At the LDA level, the (001) face of C49 titanium disilicide (film 3.6 angstroms in thickness) shows a work function Φ of 4.52 eV. In experiments on TiSi2 (Fddd), the work function is 3.95 eV.